DFT results

With PET-OMAD-S (machine-learned potential), we obtain for CsKS (space group P4/nmm, #129) a bulk modulus B of 18 GPa. Calculations on CoSiN₂ (space group P6₃/mmc, #194) with DFT-HSE06 yield a bulk modulus B of 212 GPa. With DFT-PBEsol, we obtain for Ba₂AgAuO₄ (space group C2/m, #12) a bulk modulus B of 81 GPa. Calculations on InAl₄P₄Sb (space group R3m, #160) with DFT-PBEsol yield a bulk modulus B of 73 GPa. With DFT-PBEsol, we obtain for Rb₃GaF₆ (space group P1̄, #2) a bulk modulus B of 36 GPa. Calculations on RhCuAl₂ (space group P4/mmm, #123) with DFT-PBEsol yield a bulk modulus B of 172 GPa. With DFT-PBEsol, we obtain for B₃NP₂ (space group Imm2, #44) a bulk modulus B of 207 GPa. Calculations on Sr3Al2O6 (space group I4/mmm) with rigid-ion Morse (force field) yield a bulk modulus B of 120 GPa.